First-principles data

According to HSE06@PBE, Mo2SSe3 (Cm) has a calculated bandgap energy of 1.2 eV.
According to DFT (PBE), the (100) surface of CrWSi4 (Cmmm) (9.0 Å slab) (remark: doubtful) has a surface energy per unit area of 2.1 J/m².
According to DFT (r2SCAN), the (100) surface of AlScO3 (C2/m) (12.5 Å slab) has a calculated bandgap energy of 4.7 eV.
According to DFT (LDA), Li4AlGa3O8 (C2) has a calculated bandgap energy of 3.4 eV.
At the DFT (PBEsol) level, the (110) surface of Ti3Co2NiSi3 (Amm2) (5.2 Å film) shows a WF of 4.2 eV.
At the DFT (LDA) level, a neutral Br-on-Cl antisite in Cu2ClBr (P213) (32-atom cell, from the pure elements) shows a defect formation enthalpy ΔH_f of 0.2 eV.
According to PET-MAD-S 1.6 (machine-learned potential), the (11-20) surface of Al2CuSiN4 (P-6m2) (7.9 Å slab) has a surface energy per unit area of 1.7 J/m².
According to TPSS, the (110) surface of H4NBr (P-43m) (5.6 Å film) has a VBM depth below vacuum of 5.7 eV.